Computed values

Q: What does ωB97X-D3(BJ) give for gaseous CHF2I⁻ (doublet, in loosely held pieces, anion of: difluoroiodomethane)?
A: The Hirshfeld charge of the carbon atom is 0.04 e, the Hirshfeld charge of the hydrogen atom is 0.04 e, the charge on each fluorine atom by Hirshfeld partitioning is -0.11 e, the Hirshfeld charge of the iodine atom is -0.86 e, the Hirshfeld spin density on C is 0.71 and the Hirshfeld spin density on H is 0.06.

Task: estimate the ωB97X-D3(BJ) result for gaseous CF2Cl2⁻ (doublet, much stretched, anion of: dichlorodifluoromethane).
Answer: Hirshfeld charge of the carbon atom 0.04 e, charge on each fluorine atom by Hirshfeld partitioning -0.12 e, least positive Hirshfeld charge at a single Cl center -0.63 e, maximum Hirshfeld partial charge among the Cl atoms -0.18 e, Hirshfeld spin density on C 0.49 and Hirshfeld spin population ρ_spin of each F 0.05

Q: What does ωB97X-D3(BJ) give for gaseous CH2F2 (name: difluoromethane)?
A: The Hirshfeld charge of the carbon atom is 0.11 e, the charge on each hydrogen atom by Hirshfeld partitioning is 0.06 e and the charge on each fluorine atom by Hirshfeld partitioning is -0.11 e.

Task: estimate the ωB97X-D3(BJ) result for gaseous CH3Cl (name: chloromethane).
Answer: Hirshfeld charge of the carbon atom -0.08 e, charge on each hydrogen atom by Hirshfeld partitioning 0.06 e and Hirshfeld charge of the chlorine atom -0.09 e

Q: What does ωB97X-D3(BJ) give for gaseous CHBr2⁺ (singlet, cation of: dibromomethyl radical)?
A: The Hirshfeld charge of the carbon atom is 0.11 e, the Hirshfeld charge of the hydrogen atom is 0.14 e and the charge on each bromine atom by Hirshfeld partitioning is 0.38 e.

Task: estimate the ωB97X-D3(BJ) result for gaseous C(OH) (name: hydroxocarbon).
Answer: Hirshfeld charge of the carbon atom -0.10 e, net Hirshfeld charge of the hydroxide ligand 0.10 e, Hirshfeld spin density on C 0.83 and integrated spin density on the OH ligand (Hirshfeld partitioning) 0.17

Q: What does ωB97X-D3(BJ) give for gaseous CF2ClBr⁻ (doublet, anion of: bromochlorodifluoromethane)?
A: The Hirshfeld charge of the carbon atom is 0.03 e, the charge on each fluorine atom by Hirshfeld partitioning is -0.12 e, the Hirshfeld charge of the chlorine atom is -0.17 e, the Hirshfeld charge of the bromine atom is -0.63 e, the Hirshfeld spin density on C is 0.47 and the Hirshfeld spin population ρ_spin of each F is 0.05.